| Crystal | System | Theory | Remark | C 1s XPS peak position on a binding-energy scale zeroed at the adsorbate-free surface's vacuum level and calibrated with one measured line [eV] |
|---|---|---|---|---|
| adsorbate-free (100) surface of Si0.5Ge0.5 with p(2×2)-ordered tilted dimers | C atom (in C3H9Si; bonded to 3 H and Si; one of 3 alike) of reacted SiMe3Cl (split into C3H9Si (on Ge) and Cl (on Si)), surface coverage 0.82 nm⁻² | r2SCAN ΔSCF on r2SCAN+rVV10 geometries | its lab check passed, but had no case like this; one random arrangement of the alloy; other products may be lower | 288.96 |